DFT results

With optB88-vdW//r2SCAN+rVV10, we obtain for the reaction O-H* + Ir(acac)3 → O-Ir(acac)2* + Hacac (Ir(acac)3 = tris(acetylacetonato)iridium) at a full inhibitor layer of (dimethylamino)trimethylsilane (bound by SiMe3(NMe2) + H* → SiC3H9* + C2H7N; 0.7 per nm²) on SiOCH model surface of methylated a-SiO₂ (2.8 Si-CH₃/nm², 1.4 OH/nm²) (supercell area of 1.45 nm²) (remark: not checked against measurements; one patch of a glass that a learned potential made; the slab may have a lower form) a transition-state level, with the zero of energy at the separated reactants of 1.03 eV, a reaction energy with the products still adsorbed, referenced to the separated reactants of 0.21 eV and a reaction energy to the fully separated products, referenced to the separated reactants of 2.10 eV.

With rev-vdW-DF2//r2SCAN+rVV10, we obtain for the reaction [I]* + Hf(NMe2)4 → NMe2* + [I]Hf(NMe2)3* (Hf(NMe2)4 = tetrakis(dimethylamido)hafnium) at a full inhibitor layer of iodoethane (bound by EtI → C2H4* + I* + ½ H2; 2.5 per nm²), less one molecule per cell, on clean Ru(0001) (supercell area of 1.57 nm²) (remark: not checked against measurements) a transition-state level, with the zero of energy at the separated reactants of -0.04 eV, an activation barrier from the adsorbed state of 0.64 eV, a reaction energy with the products still adsorbed, referenced to the separated reactants of -0.40 eV and a reaction energy to the fully separated products, referenced to the separated reactants of 0.97 eV.

Calculations on the reaction [C6H6N]* + MoO2Br2 → Br* + [C6H6N]MoO2Br at a full inhibitor layer of aniline (bound by aniline → C6H6N* + ½ H2; 4.5 per nm²) on bare TiN(100) (1.78 nm² cell) with optB88-vdW//r2SCAN+rVV10 (remark: not checked against measurements; from a constrained structure, not a true saddle; the top may be a constrained point on the way into the layer) yield a transition-state level, with the zero of energy at the separated reactants of 1.67 eV.

Calculations on the reaction N-[C3H7Cl2Si]* + Ru(EtCp)2 → N-Ru(EtCp)* + [C3H7Cl2Si]EtCp (Ru(EtCp)2 = bis(ethylcyclopentadienyl)ruthenium) at a full inhibitor layer of trichloro(propyl)silane (bound by Si(nPr)Cl3 + H* → SiC3H7Cl2* + HCl; 2.6 per nm²) on non-crystalline Si₃N₄ with 4.3 surface NH₂ and 4.3 surface NH per square nanometer (supercell area of 1.16 nm²) with rev-vdW-DF2//r2SCAN+rVV10 (remark: not checked against measurements; from a constrained structure, not a true saddle; its edge-sharing tetrahedra may be unusually reactive; one patch of a glass that a learned potential made; the slab has a lower form) yield a transition-state level, with the zero of energy at the separated reactants of 5.37 eV and an activation barrier from the adsorbed state of 6.18 eV.

With optB88-vdW//r2SCAN+rVV10, we obtain for the reaction O-[C6H11]* + HfCp(NMe2)3 → O-Hf(C5H5)(NMe2)2* + [C6H11]NMe2 (HfCp(NMe2)3 = (cyclopentadienyl)tris(dimethylamido)hafnium) at a full inhibitor layer of 3-hexyne (bound by hexyne + H* → C6H11*; 2.5 per nm²), less one molecule per cell, on a-HfO₂ (6.7 OH/nm²) (supercell area of 1.19 nm²) (remark: not checked against measurements; an unconfirmed saddle; one patch of a glass that a learned potential made) a transition-state level, with the zero of energy at the separated reactants of 0.20 eV and an activation barrier from the adsorbed state of 1.60 eV.

With ωB97M-V//r2SCAN+rVV10, we obtain for the reaction Ru(tmm)(CO)3 → Ru(tmm)(CO)2* + CO (Ru(tmm)(CO)3 = tricarbonyl(trimethylenemethane)ruthenium) at a full inhibitor layer of butylphosphonic acid (bound by BuPO3H2 + OH* → PC4H10O3* + H2O; 5.4 per nm²) on a-Al₂O₃ (7.2 OH/nm²) (supercell area of 1.11 nm²) (remark: not checked against measurements; a structure isn't fully relaxed; a surface atom is drawn up, over an unknown barrier; from a constrained structure, not a true saddle; one patch of a glass that a learned potential made; the reference layer relaxed to a lower form; the slab has a lower form) a transition-state level, with the zero of energy at the separated reactants of 14.81 eV, an activation barrier from the adsorbed state of 15.43 eV and a TS energy on the inhibited surface relative to that on the uninhibited surface, each at its best site of 14.10 eV.

Calculations on the reaction [C4H9S]* + Hf(NO3)4 → NO3* + [C4H9S]Hf(NO3)3 at a full inhibitor layer of butanethiol (bound by BuSH → C4H9S* + ½ H2; 6.1 per nm²), less one molecule per cell, on clean Cu(111) (supercell area of 1.48 nm²) with optB88-vdW//r2SCAN+rVV10 (remark: not checked against measurements; from a constrained structure, not a true saddle; the products lie above the transition state) yield a transition-state level, with the zero of energy at the separated reactants of 1.11 eV.

With rev-vdW-DF2//r2SCAN+rVV10, we obtain for the reaction MoOF5* + H2 → MoHOF4* + HF on amorphous TiO2 with 4.1 OH per nm², carrying the product of O-H* + MoF6 → O-MoF5* + HF (with that O pulled off the surface in the product's settled form) (supercell area of 1.46 nm²) (remark: not checked against measurements; one patch of a glass that a learned potential made; the precursor's own reaction is doubtful; the reference surface relaxed to a lower form; the surface rearranged as it relaxed) a transition-state level, with the zero of energy at the separated reactants of 1.45 eV, a reaction energy with the products still adsorbed, referenced to the separated reactants of 1.06 eV, a reaction energy to the fully separated products, referenced to the separated reactants of 1.48 eV, an overall reaction energy, separated reactants to separated products (annealed surface) of 1.33 eV and a by-product desorption energy of 0.42 eV.

With RPBE//r2SCAN+rVV10, we obtain for the reaction AsH3(g) → AsH2* + H* (dissociative adsorption; AsH2 goes to the Ge atom and H to the Sn atom) at neighbouring atoms of two dimers in one row (bare Ge and bare Sn) on unpassivated, adsorbate-free Ge(001) surface, 2×1 (surface supercell of 2.56 nm²) (remark: r2SCAN+rVV10 missed its lab check on barriers) a ΔE‡ measured from the infinitely separated reactants of 0.45 eV and an Ea,rev of 0.83 eV.

Calculations on the reaction [C4H9S]* + TaCl5 → Cl* + [C4H9S]TaCl4 at a full inhibitor layer of butanethiol (bound by BuSH → C4H9S* + ½ H2; 5.9 per nm²) on clean Mo(110) (supercell area of 1.54 nm²) with r2SCAN+rVV10 (remark: not checked against measurements; an inhibitor lifts off the surface, over an unknown barrier; includes a rearrangement of the surface; the top may be a constrained point on the way into the layer) yield a transition-state level, with the zero of energy at the separated reactants of 1.29 eV.

With optB88-vdW//r2SCAN+rVV10, we obtain for the reaction ZrCp(NMe2)3 → Zr(C5H5)(NMe2)2* + NMe2* (ZrCp(NMe2)3 = (cyclopentadienyl)tris(dimethylamido)zirconium) on bare W(110) (1.13 nm² cell) (remark: r2SCAN+rVV10 missed its lab check on barriers; crowded by its periodic images) a transition-state level, with the zero of energy at the separated reactants of -2.55 eV.

With r2SCAN on r2SCAN+rVV10 geometries, we obtain for the reaction Si-C + HCl → Si-Cl + H-C of one molecule with one Si-C bond in hydrogenated amorphous silicon carbonitride (a-SiCN:H, 39 at.% H, Si₃₆N₂₂C₂₈H₅₄ cell) (for one 1.85 Å bond taken as typical, with C (coordinated to 1 H and 3 Si, at 106°, 110° and 116° to the bond) displaced from the attacked Si (coordinated to 1 H, 1 N and 2 C)) (remark: barely checked against measurements; the glass is a bond-switching model; probably about 0.2 eV too low, to judge by coupled cluster on molecules; the highest of 2 saddles) a transition state energy ETS (referenced to the free gas and pristine glass) of 2.35 eV and an Ea (from the molecule's lowest state next to the bond) of 2.30 eV.

Calculations on the reaction Si-H + H2S → Si-SH + H2 of one molecule with one Si-H bond in Si₄₄N₆₂H₂₆ supercell representing amorphous SiN:H with 20 at% H (lowest among the bonds of this kind examined) with r2SCAN on r2SCAN+rVV10 geometries (remark: barely checked against measurements; the glass is a bond-switching model; probably about 0.2 eV too low, to judge by coupled cluster on molecules) yield a transition state energy ETS (referenced to the free gas and pristine glass) of 1.43 eV.

With r2SCAN+rVV10, we obtain for the reaction MoCl5 → MoCl4* + Cl* at a full inhibitor layer of butylphosphonic acid (bound by BuPO3H2 + OH* → PC4H10O3* + H2O; 4.5 per nm²), less one molecule per cell, on hydroxylated m-ZrO₂(1̄11) with 4.5 × 10¹⁴ bridging OH/cm² (supercell area of 1.33 nm²) (remark: not checked against measurements; an unconfirmed saddle; the reference layer relaxed to a lower form) a transition-state level, with the zero of energy at the separated reactants of 0.80 eV, an activation barrier from the adsorbed state of 1.48 eV and a TS energy on the inhibited surface relative to that on the uninhibited surface, each at its best site of 3.73 eV.

Calculations on the reaction Si-C + HF → Si-F + H-C of one molecule with one Si-C bond in hydrogenated amorphous silicon-carbon alloy (a-SiC:H) with 42 at.% H (model composition Si₄₀C₄₄H₆₀) (single typical site, bond length 1.89 Å, first shell of target Si: 4 C, of leaving C: 2 H and 2 Si, angles to the bond at C: 105°, 107°, 115°) with r2SCAN+rVV10 (remark: barely checked against measurements; the glass is a bond-switching model; probably about 0.2 eV too low, to judge by coupled cluster on molecules; the highest of 2 saddles; a higher saddle may lie on the way) yield a transition state energy ETS (referenced to the free gas and pristine glass) of 1.87 eV and an Ea (from the molecule's lowest state next to the bond) of 2.21 eV.

Calculations on the reaction Si-O + NH3 → Si-NH2 + H-O of one molecule with one Si-O bond in a-SiOCN containing 11 at.% H (Si₄₀O₄₀N₁₈C₁₀H₁₄ cell) (at one 1.68 Å bond picked for a low transition state, with the attacked Si bonded to 2 O, 1 N and 1 C, and the leaving O to 2 Si at an angle of 153° to the bond) with r2SCAN+rVV10 (remark: barely checked against measurements; the glass is a bond-switching model; probably about 0.2 eV too low, to judge by coupled cluster on molecules; the highest of 2 saddles) yield a transition state energy ETS (referenced to the free gas and pristine glass) of 0.49 eV.